Simulation summary

Ga1 In3 Se2 Te2 (No. 156) | PBE+D3(BJ) (remark: doubtful) | G_Hill 13.51 GPa | VRH Young's modulus 34.49 GPa | elastic stiffness constant C11 57.96 GPa | elastic stiffness constant C12 18.51 GPa | elastic stiffness constant C13 12.32 GPa | elastic stiffness constant C33 36.89 GPa
O6 Sn1 Sr1 Ti2 (No. 225) | PBEsol | G_Hill 104.2 GPa | VRH Young's modulus 263.8 GPa | elastic stiffness constant C11 331.8 GPa | elastic stiffness constant C12 116.0 GPa | elastic stiffness constant C44 101.7 GPa
In1 N3 Sc1 Y1 (No. 65) | PET-OMAD-S (machine-learned potential) | G_Hill 109.1 GPa | VRH Young's modulus 268.5 GPa | frequency of the highest optical mode at Γ in the computed cell 572.2 1/cm | total-energy difference E − E(ordered I4mm) 12.17 meV/atom
Al1 Fe3 O6 (No. 146) | SevenNet-l3i5 (machine-learned potential) | G_Hill 88.73 GPa | VRH Young's modulus 214.7 GPa | elastic stiffness constant C11 248.0 GPa | elastic stiffness constant C12 68.88 GPa | elastic stiffness constant C13 56.07 GPa | elastic stiffness constant C33 252.4 GPa
zinc-blende AlP (F-43m) | r2SCAN+D3(BJ) | G_Hill 52.24 GPa | VRH Young's modulus 132.1 GPa | elastic stiffness constant C11 140.1 GPa | elastic stiffness constant C12 69.87 GPa | elastic stiffness constant C44 68.20 GPa
barium titanium oxide (No. 221), on the lattice of BaSnO3 | MACE-MPA-0 (machine-learned potential) | G_Hill 67.13 GPa | VRH Young's modulus 164.0 GPa | elastic stiffness constant C11 152.6 GPa | elastic stiffness constant C12 70.85 GPa | elastic stiffness constant C44 93.62 GPa | Poisson's ratio (Hill) 0.221; vs measured: unstrained BaTiO3 (P4mm): shear modulus 37 GPa (298 K), Poisson's ratio 0.31 (ceramic, density 5.5 g/cm3); unstrained BaTiO3 (cubic, Pm-3m): Young's modulus 120 GPa (ceramic, above Tc), C11 214 GPa, C12 140 GPa, C44 119 GPa
Co2 Ge1 Ni2 Si3 (No. 6) | PET-OMat-S (machine-learned potential) | G_Hill 68.37 GPa | VRH Young's modulus 180.3 GPa | Poisson's ratio (Hill) 0.319 | polycrystalline longitudinal elastic wave velocity vl 6.247 km/s | transverse wave speed cT in a polycrystalline solid 3.221 km/s | Debye temperature from elastic constants 464.5 K
Ba2 O6 Ta1 Zr1 (No. 123) | MACE-MPA-0 (machine-learned potential) | G_Hill 77.25 GPa | VRH Young's modulus 198.2 GPa | elastic stiffness constant C11 283.5 GPa | elastic stiffness constant C12 88.47 GPa | elastic stiffness constant C13 87.05 GPa | elastic stiffness constant C33 279.1 GPa
HgZnSeTe (R3m) | PBE (remark: doubtful) | G_Hill 15.69 GPa | VRH Young's modulus 42.02 GPa | elastic stiffness constant C11 64.90 GPa | elastic stiffness constant C12 36.32 GPa | elastic stiffness constant C13 26.52 GPa | elastic stiffness constant C33 84.28 GPa
C4 Hf3 Si2 Ti3 (No. 156) | SevenNet-l3i5 (machine-learned potential) | G_Hill 102.8 GPa | VRH Young's modulus 258.1 GPa | elastic stiffness constant C11 310.4 GPa | elastic stiffness constant C12 107.7 GPa | elastic stiffness constant C13 119.9 GPa | elastic stiffness constant C33 269.8 GPa
K5Cd2As3 (I4/mmm) | PET-OMat-S (machine-learned potential) | G_Hill 12.09 GPa | VRH Young's modulus 30.39 GPa | elastic stiffness constant C11 33.32 GPa | elastic stiffness constant C12 16.26 GPa | elastic stiffness constant C13 12.09 GPa | elastic stiffness constant C33 40.05 GPa
Ge1 Hf1 N2 (No. 166) | PBE | G_Hill 97.00 GPa | VRH Young's modulus 241.7 GPa | elastic stiffness constant C11 312.4 GPa | elastic stiffness constant C12 77.21 GPa | elastic stiffness constant C13 79.73 GPa